Computed values

According to r2SCAN+rVV10, BaAuSeF [Cmme, #67] has a calculated band gap of 1.93 eV.
According to a fit to the RPA's screening (on r2SCAN's bands), RbSeH [P4/nmm, #129] has a range-separation parameter of the model dielectric function of 1.18 Å⁻¹.
At the DFT (PBEsol) level, Ta$_{2}$Cd$_{6}$SnC [R-3m, #166] shows a formation energy from the elements of -0.13 eV atom⁻¹.
According to r2SCAN meta-GGA, Nd2Ti2O7 [I-42d] (remark: 4f moments left out) has a magnetic moment of 0.00 Bohr magnetons per atom.